Simulation summary

formula	space group	case	theory	lattice parameter a [Å]	length of lattice vector c [Å]	calculated density [g cm⁻³]	avg. NN distance rNN [Å]	d_min(Al–first shell) [Å]	longest center-to-vertex distance in the Al coordination polyhedron [Å]
Pt2CuAl	P4/mmm	-1.5% uniaxial strain along [110]	DFT (LDA)	3.881	3.503	15.13	2.614	2.614	2.765